First-principles data

1. amorphous InGaZnO4, O atom (bonded to 2 In, 1 Ga and 1 Zn; 3.25 Å from the defect) at interstitial H (charge +1; as a hydroxyl; nearest metals Zn at 2.2 Å, Zn at 2.4 Å, Zn at 2.7 Å, In at 2.7 Å and In at 2.9 Å): HSE06 on r2SCAN geometries (remark: such values missed their lab check; a learned potential made the glass) ¹⁷O quadrupole coupling C_Q (eQV_zz/h) -2.86 MHz